Formula & Case & Functional & Remark & Lower-limit uptake-rate ratio of hydrogen-passivated silicon to SiO$_2$ at 250 °C (log10 scale) & Lower-limit uptake-rate ratio of hydrogen-passivated silicon to SiO$_2$ at 400 °C (log10 scale) & Lower-limit uptake-rate ratio of hydrogen-passivated silicon to SiO$_2$ at 550 °C (log10 scale) & log10 uptake rate ratio (H-terminated Si/SiO$_2$, 250 °C, upper bound) & log10 uptake rate ratio (H-terminated Si/SiO$_2$, 400 °C, upper bound) & log10 uptake rate ratio (H-terminated Si/SiO$_2$, 550 °C, upper bound) \\
\hline
hydrogen-terminated silicon (100) (2×1, one hydrogen per dimer atom) compared to amorphous SiO$_2$ with 4.1 OH groups per square nanometer & initial uptake of TiI4 with no inhibitor, P$_{prec}$ = 10 Pa & transition-state theory on HSE06-D3(BJ)//r²SCAN+rVV10 (no better than guessing on published processes) & r2SCAN+rVV10 missed its lab check on sticking probabilities; first steps on ideal surfaces, not a film's selectivity; one patch of a glass that a learned potential made; the limits are for a further step that takes 1 s or no time; the slab has a lower form; this approach missed its lab check on selectivity; uptake on SiO2 may be too low & -11.3 & -8.9 & -7.1 & -6.2 & -4.9 & -3.8 \\